{"compound": "O2(ads) → 2 O(ads) on Cp-covered Ir(211) (1.6 Cp nm⁻²)", "system": "slab cell with a surface area of 1.82 nm²", "method": "harmonic transition-state theory on rev-vdW-DF2", "remark": "this method missed its lab check on clean surfaces' barriers", "log10 of the forward rate constant in s⁻¹ (200 °C)": 12.8, "log10 of the forward rate constant in s⁻¹ (300 °C)": 12.8, "log10 of the forward rate constant in s⁻¹ (400 °C)": 12.8, "log10 of the backward rate constant in s⁻¹ (300 °C, per site at unit coverages)": -9.7}
{"compound": "Si2H6(ads) → SiH3SiH2(ads) + H(ads) on Me-amd-precovered (2.4 nm⁻²) Ru(10-15)", "system": "1.69 nm² cell, Me-amd: N,N'-dimethylacetamidinate", "method": "harmonic transition-state theory on r²SCAN+rVV10//rev-vdW-DF2", "remark": "the same calculation in rev-vdW-DF2 missed its lab check on clean surfaces' barriers; an adsorbate has partly split; an adsorbed state may be short-lived; it may split as it lands", "log10 of the forward rate constant in s⁻¹ (200 °C)": 12.9, "log10 of the forward rate constant in s⁻¹ (300 °C)": 13.0, "log10 of the forward rate constant in s⁻¹ (400 °C)": 13.1}
{"compound": "Rh(CH2CHCH2)3* + O* → Rh(CH2CHCH2)2* + CH2CH(CH2)O* over Rh(211) at an O precoverage of 7.9 per nm²", "system": "slab cell with a surface area of 1.78 nm²", "method": "harmonic transition-state theory on r²SCAN+rVV10//rev-vdW-DF2", "remark": "the same calculation in rev-vdW-DF2 missed its lab check on clean surfaces' barriers; the layer rearranges into a higher form than its reference, and a lower one may exist; the barrier may be far too high, as the path may not begin at the reactant's lowest pose; the surface itself rearranges; only an estimate, as no saddle converged; the slab's lower magnetic state isn't used; may be too fast, as any rise to the separated fragments isn't counted", "log10 of the forward rate constant in s⁻¹ (200 °C, per site at unit coverages)": -11.7, "log10 of the forward rate constant in s⁻¹ (300 °C, per site at unit coverages)": -7.2, "log10 of the forward rate constant in s⁻¹ (400 °C, per site at unit coverages)": -4.0}
{"compound": "reaction Mo(PhEt)2* + O* → Mo(PhEt)* + cyclo[C(CH2CH3)(O)CHCHCHCHCH]* on Mo(321) precovered with 7.8 O per nm²", "system": "1.67 nm² cell, PhEt: ethylbenzene", "method": "harmonic transition-state theory on RPBE//rev-vdW-DF2", "remark": "a pose with a barely broken bond is lower; an adsorbate's ring lies on the surface, and has nearly left its metal; an adsorbed state may be short-lived; the layer rearranges into a higher form than its reference, and a lower one may exist; the barrier may be far too high, as the path may not begin at the reactant's lowest pose; the path may rise further; the barrier may be too low, as DFT didn't follow the whole path; a lower path may have been missed; only an estimate, as no saddle converged; may be too fast, as any rise to the separated fragments isn't counted", "log10 of the forward rate constant in s⁻¹ (200 °C, per site at unit coverages)": -32.4, "log10 of the forward rate constant in s⁻¹ (300 °C, per site at unit coverages)": -24.9, "log10 of the forward rate constant in s⁻¹ (400 °C, per site at unit coverages)": -19.6}